Simulation summary

r²SCAN gives Ba6Ag16N in Im-3m a mean atoms-in-molecules (AIM) charge on Ba of 1.24 e, a mean atoms-in-molecules (AIM) charge on Ag of -0.35 e and a mean atoms-in-molecules (AIM) charge on N of -1.83 e.